DFT results

hydroxylated α-cristobalite SiO2(101) (single silanols, 4.9 OH/nm²), C atom (in a molecule with no bond to the surface; bonded to 2 H, C and Ru) of intact adsorbed RuCpEt(CO)2, adsorption density 0.61 nm⁻² by HSE06 ΔSCF on r²SCAN+rVV10 geometries (remark: not checked against measurements) -> core-level C 1s binding-energy shift (relative to C bonded to 2 H, C and Ru in gaseous RuCpEt(CO)2) 0.24 eV